Calculated properties

[r2SCAN+rVV10] CaBi2O4 in C2/m: formation enthalpy = -1.90 eV atom⁻¹
[r2SCAN+U] Cu3MoO6 in P1, #1: bulk elastic modulus = 84 GPa
[r2SCAN+rVV10] AlSi4As in P3m1, #156: crystal density = 2.82 g/cm3, E_compound − E_competing phases = 71 meV per atom, cohesion energy = 4.48 eV atom⁻¹
[r2SCAN+rVV10] Rb2TiAs2 in Ibam (remark: without LO-TO splitting): highest optical phonon frequency at Γ = 374 cm⁻¹
[HSE06+D3] Al2SnTe in I-42d, #122: calculated bandgap = 1.60 eV
[r²SCAN] Pt2Hf3O10 (401) in C2/m, #12: γ_surf = 1.10 J/m²
[GGA-PBEsol] Sc17CO6N10 in C2/m, #12: crystal density = 4.47 g/cm3, E_compound − E_competing phases = 12 meV per atom, total DOS at the Fermi energy = 0.17 per eV per atom
[r²SCAN] Y3SbO3 in Pnma, #62: formation enthalpy = -3.12 eV atom⁻¹
[G0W0 with spin-orbit coupling] Ba3AlO4F in I4/mcm: calculated bandgap = 6.34 eV
[r2SCAN+rVV10] GeS2 in Cmmm, #65: net magnetization = 0.00 μB/atom
[r2SCAN+U] Ca2TiO4 in Fd-3m, #227: bulk elastic modulus = 133 GPa
[r²SCAN] CsRbHfWB2O9 in P2_1, #4: bulk elastic modulus = 26 GPa
[strained cells' levels (r2SCAN, without spin-orbit coupling)] CdAlSbTe in R3m: hole deformation potential = 2.3 eV
[r2SCAN+rVV10] InSnGeAs in R3m: V/N = 28.3 Å³/atom
[r²SCAN] CdBe3Te4 in I-42m, #121: crystal density = 5.31 g/cm3, E_compound − E_competing phases = 40 meV per atom, cohesion energy = 3.14 eV atom⁻¹
[r²SCAN] LiMo2N3 in P63/mmc: bulk elastic modulus = 218 GPa